Q: What does r²SCAN give for Mn2SeTe (P-6m2) (+1.6% biaxial strain in the (0001) plane)?
A: The maximum local spin moment is 4.270 μ_B.

Task: estimate the r²SCAN result for CaFeB3O7 (Cmme).
Answer: maximum local spin moment 4.150 μ_B

Task: estimate the PBE+U result for Eu3In3Bi4 (I-43d).
Answer: maximum local spin moment 6.770 μ_B

Q: What does rev-vdW-DF2 give for MnCl2 (C2/m) (+3% shear deformation between [010] and [100])?
A: The maximum local spin moment is 4.401 μ_B, the E_strained − E_unstrained is 1.203 meV per atom and the shear stress τ is 0.578 GPa.

Task: estimate the r²SCAN result for Na3V3RhO8 (C2/m).
Answer: maximum local spin moment 1.720 μ_B

Q: What does GGA-PBE give for NiAs-type CrTe (P63/mmc) (spins alternating (0001) planes)?
A: The maximum local spin moment is 2.946 μ_B.
Measurements on CrTe (NiAs type, P63/mmc) find an ordered moment of 2.45 μB (for Cr).

Q: What does PBE+U give for sigma-Ni2P2O7 (P21/c) (remark: not the ground state)?
A: The maximum local spin moment is 1.750 μ_B.

Task: estimate the PBE+D3(BJ) result for VWN2Se2 (P4/mmm).
Answer: maximum local spin moment 0.926 μ_B

Q: What does PBE+U give for BaSrV2O7 (Immm)?
A: The maximum local spin moment is 0.000 μ_B.

Task: estimate the PBE+U result for MnZn3Cr8O16 (C222).
Answer: maximum local spin moment 4.570 μ_B

Q: What does PBE+U give for Na6Cr2O7 (Pc)?
A: The maximum local spin moment is 2.000 μ_B.

Task: estimate the r²SCAN result for Tl2ZnVF7 (Ima2).
Answer: maximum local spin moment 1.860 μ_B

Q: What does GGA-PBE give for a two-dimensional structure of SnGeRhVTe6 (+1.2% equibiaxial in-plane strain)?
A: The maximum local spin moment is 1.791 μ_B, the E_strained − E_unstrained is 2.204 meV per atom and the mean in-plane 2D stress (positive = tensile) is 0.773 N/m.

Task: estimate the HSEsol result for a two-dimensional structure of MnTiO2Br2.
Answer: maximum local spin moment 4.503 μ_B

Q: What does GGA-PBE give for V6Ni16Ge7 (Fm-3m)?
A: The maximum local spin moment is 1.170 μ_B.

Q: What does PBEsol+U give for MnSiN2 (Pna21) (spins ferromagnetic)?
A: The maximum local spin moment is 4.529 μ_B.